Simulation summary

At the r2SCAN+D3(BJ) level, Na_Ti in ilmenite-type zinc metatitanate (1 in every 8 substituted) shows a substitution energy of 10.8 eV. At the MACE-MPA-0 (machine-learned potential) level, Vac_Ni× in NiTaGe (P-62m, no. 189) (supercell size: 27 atoms, reference: pure elements) shows a formation energy of 1.2 eV.